{"compound": "hydroxylated rutile SnO2(110) (4.7 terminal OH nm⁻², 4.7 bridging OH nm⁻²)", "system": "reaction O-H* + ZnMe2 → O-ZnMe* + CH4 (first ligand exchange), 1.29 nm² slab cell", "method": "r²SCAN+rVV10", "remark": "sensitive to the slab's thickness", "bond distance of the new Zn-O bond in the product state [Å]": 1.93}